Calculated properties

formula; system; method; E(anion, optimized) − E(anion, neutral geometry) [eV]
gaseous TiCl3(OSiH3); name: trichloro(siloxo)titanium; ωB97M-V//ωB97X-D3(BJ); -0.72
gaseous C2F3; name: trifluorovinyl radical; ωB97M-V//ωB97X-D3(BJ); -0.75